DFT results

Q: What does MACE-MPA-0 (machine-learned potential) give for BaPdSe2O6 in C2/c?
A: The formation energy from the elements is -1.44 eV/atom.